Calculated properties

crystal; space group; case; functional; remark; result; experiment
Fe₂CoIr₆; P3̄1m, no. 162; (0001) in-plane biaxial strain of +3%; GGA-PBEsol; without LO-TO splitting; highest phonon wavenumber at q = 0 (without LO–TO splitting) 285 1/cm; -
CdB₂SiO₆; R3̄, no. 148; lattice fixed to that of CdB₂GeO₆; GAM; -; "direction-averaged optical dielectric constant 3.349; n∞ (orientational average) 1.830; ne − no -0.105"; -
Ru3Zn; P-6m2; -; optB86b-vdW; -; "electronic DOS in a window of about ±0.2 eV centered on the Fermi energy 0.608 states/eV per atom; Fermi-surface average of vF 4.880 10⁵ m/s"; -
VCoGe; P6₃/mmc, no. 194; (0001) in-plane biaxial strain of -2.4%; r²SCAN; without LO-TO splitting; highest phonon wavenumber at q = 0 (without LO–TO splitting) 334 1/cm; -
zircon-type LuPO₄; -; at p = 16 GPa; r²SCAN; -; relative volume variation -7.764 %; -
cubic CdSe; F4̄3m, no. 216; -; PBEsol on HSE06 bands+SOC; -; "μn (directional avg., T = 300 K) 753.3 cm2/V·s; electron mobility μe in the loading direction at room temperature 753.3 cm2/V·s; average electron mobility perpendicular to the stress at room temperature 753.3 cm2/V·s; one-third of the trace of the hole mobility tensor at room temperature 47.38 cm2/V·s; μp (∥ stress, 300 K) 47.38 cm2/V·s; average μh normal to the stress axis at room temperature 47.38 cm2/V·s"; electron mobility 500 cm²/(V s) (β, single crystal, 300 K, largest measured, nearly pure), hole mobility 10 cm²/(V s) (zincblende, intrinsic)
InAl₃SbAs₃; P3m1, no. 156; (101̄0) in-plane biaxial strain of -1.5%; GGA-PBEsol; -; "strain energy per atom 4.525 meV per atom; mean in-plane stress σ∥ (positive = tensile) -1.907 GPa"; -
Sr₂ScO₃Cl; P4/nmm, no. 129; +3% strain applied along the [110] axis; GGA-PBEsol; without LO-TO splitting; highest phonon wavenumber at q = 0 (without LO–TO splitting) 656 1/cm; -
Sc₂Sn; P6₃/mmc, no. 194; -; HSE; without LO-TO splitting; highest phonon wavenumber at q = 0 (without LO–TO splitting) 246 1/cm; -
TiWV₂Ge₂; P4mm, no. 99; -; GGA-PBEsol; -; wavenumber of the lowest-lying optical phonon at the Brillouin zone centre (negative if imaginary) 100.2 1/cm; -
Rb3AgTe; P63/m; -; HSE12s; -; cell volume per atom 45.9 Å³ per atom; -
NiAl; P2₁3, no. 198; -; HSE; without LO-TO splitting; highest phonon wavenumber at q = 0 (without LO–TO splitting) 389 1/cm; -
Fe₄SiGe₃; Im3̄m, no. 229; -; r²SCAN; -; ΔEf 0.21 eV per atom; -
AgAu₂TeSe₃I; Cm, no. 8; -1.5% strain applied along the [001] axis; r²SCAN; -; "distance from gold to the furthest atom in its first coordination sphere 3.350 angstrom; ⟨ε⊥⟩ 0.582 %"; -
TaPt; Pmma, no. 51; -; optB86b-vdW; -; ΔEf -0.63 eV per atom; -
TiGeO₄; I4̄m2, no. 119; (110) in-plane biaxial strain of -3.6%; GGA-PBEsol; without LO-TO splitting; highest phonon wavenumber at q = 0 (without LO–TO splitting) 767 1/cm; -